Simulation summary

- LiMn₃O₆ [No. 12]: DFT-r2SCAN (remark: doubtful: two programs disagree under PBEsol) max. atomic spin moment ms 3.708 μ_B
- TaW₅ [No. 12]: DFT-r2SCAN θD^el 362.9 K
- TiMo₅ [No. 65]: PET-OMat-S (machine-learned potential) average volume per atom 15.7 Å^3/atom
- BaPt₂Si [No. 194]: MACE-MPA-0 (machine-learned potential) formation energy -0.77 eV atom⁻¹
- Si3Ge7 [I-4m2]: DFT-r2SCAN formation energy 0.01 eV atom⁻¹
- NbSe₂ [No. 88]: DFT-PBEsol (remark: without LO-TO splitting) highest phonon wavenumber at q = 0 (without LO–TO splitting) 315 1/cm
- Ti₂CN [No. 156]: DFT-PBEsol DOS near EF (about ±0.4 eV) 0.366 states/eV per atom, total energy minus that of the P3̄m1 configuration in which 33% of pairs are unlike 7.731 meV/atom
- ZnSnBi₂ [No. 122]: SOGGA11 DOS near EF (about ±0.2 eV) 0.088 states/eV per atom
- SrPtS₂O [No. 63]: r2SCAN+rVV10 average volume per atom 19.4 Å^3/atom
- Pb2Sn2S3Te [Pmm2], -3.6% uniaxial strain along [100]: DFT-r2SCAN E_strained − E_unstrained 6.393 meV/atom, longitudinal stress in uniaxial tension (+) or compression (−) -1.971 GPa
- Ni₂Cu₂InBi [No. 187]: DFT-r2SCAN DOS near EF (about ±0.2 eV) 0.286 states/eV per atom
- LaTiNO₂ [No. 24], +1% biaxial strain parallel to (001): PET-MAD-S 1.6 (machine-learned potential) average volume per atom 12.4 Å^3/atom
- SrPbW₂O₈ [No. 82]: DFT-HSE06 calculated minimum vertical band gap 5.231 eV, mh* (harmonic average over directions) 2.171 m0
- Y₄RhTe₃ [No. 65]: SevenNet-l3i5 (machine-learned potential) bulk modulus B0 49 GPa
- Ta₃Ir₂PdGaAlIn [No. 6], under uniaxial strain of +1.5% in the [001] direction: DFT-PBEsol DOS near EF (about ±0.2 eV) 0.447 states/eV per atom, E_strained − E_unstrained 2.236 meV/atom, longitudinal stress in uniaxial tension (+) or compression (−) 3.168 GPa
- MnS [No. 186]: HSE12s (remark: not the ground state) calculated band-gap energy 2.46 eV
- MnTe [No. 136]: DFT-PBEsol (remark: not the ground state) formation energy 0.18 eV atom⁻¹ [expt.: MnTe (P63/mmc): formation enthalpy = -108.7 kJ/mol (298 K)]
- Mg₃BN₃ [No. 123], +1% biaxial strain parallel to (001): DFT-HSE06 ε⊥ (normal to the (001) plane) -0.360 %
- InGaAl2BP5 [Cm]: PET-OMAD-S (machine-learned potential) average volume per atom 19.1 Å^3/atom
- Ta₂Sn [No. 194]: LAK (remark: doubtful: it includes the strain energy of another functional's geometry) formation energy 0.27 eV atom⁻¹
- Ca₂ScCu₄Ge₃ [No. 115]: DFT-r2SCAN bulk modulus B0 82 GPa
- Hf2Nb5 [I4/mmm]: DFT-r2SCAN DOS near EF (about ±0.2 eV) 1.417 states/eV per atom
- YSe₅ [No. 63]: r2SCAN+D3(BJ) average volume per atom 27.4 Å^3/atom
- Ti₂MnRu₃ [No. 123]: PET-OMat-S (machine-learned potential) formation energy -0.46 eV atom⁻¹
- MnV₅B₈ [No. 5], -0.5% biaxial strain parallel to (100): DFT-HSE06 calculated band-gap energy 0.00 eV
- Mn₅Rh [No. 65]: DFT-r2SCAN net magnetization 0.00 μ_B/atom
- Mo₂Co₅Ru [No. 38]: SevenNet-l3i5 (machine-learned potential) average volume per atom 12.2 Å^3/atom
- Ta₂SiGe₃ [No. 5]: DFT-PBEsol average volume per atom 15.6 Å^3/atom
- Y₂IrCo₃ [No. 166]: PET-OMat-S (machine-learned potential) polycrystalline shear modulus in the Voigt-Reuss-Hill approximation 42.29 GPa, isotropic Young's modulus in the Voigt–Reuss–Hill (VRH) scheme 112.7 GPa, elastic stiffness constant C11 183.9 GPa, elastic stiffness constant C12 98.40 GPa, elastic stiffness constant C13 79.96 GPa, elastic stiffness constant C33 141.9 GPa
- hexagonal NbB₂: DFT-r2SCAN average volume per atom 9.2 Å^3/atom
- Pt5NiAu4 [P4/mmm]: DFT (LDA) net magnetization 0.12 μ_B/atom
- Ba2Sr2Se3Te [I4/mmm], at 8 GPa: TM CBM effective mass 0.34 m0